Σ59 (553)[1-10] symmetric tilt grain boundary in fcc Cu, pulled along its normal at 0 K with the lateral lattice held, 50-site bicrystal 2.5 Å across at its narrowest with boundaries 12 Å apart, 450 eV cutoff by r²SCAN (remark: a rearranged structure's, as it gave way in part first, so it may depend much on the loading steps) → mean lateral stress (at the highest normal stress, tension positive) 10.6 GPa, shear stress on the boundary plane (at the highest normal stress) 0.7 GPa